First-principles data

Formula & System & Method & Remark & Bond length C-H [Å] & Bond length C-N [Å] & Bond length C-C [Å] & Height above the adsorbate-free surface's top heavy atom [Å] \\
\hline
bare α-quartz SiO2(0001), closed by siloxane bridges & C atom (in C9H24HfN3; bonded to 2 H, N and C; one of 3 alike) of the adsorbed product of the step Hf(NEtMe)4 → Hf(NEtMe)3* + NEtMe*, areal coverage of 0.70 per square nanometer & r2SCAN+rVV10 & the product may have lower forms & 1.10 & 1.46 & 1.53 & 2.8 \\